r²SCAN+rVV10 on rescaled rev-vdW-DF2 geometries gives the NiSi(111) slab with one I atom substituted at the Si site 4.9 Å below its Ni/Si-terminated surface (b < a < c setting) (remark: the same calculation in rev-vdW-DF2 missed its lab check on pure metals) a substitution energy ΔE_sub (I source: HI gas minus 0.5 H₂, Si sink: solid Si) of 3.77 eV.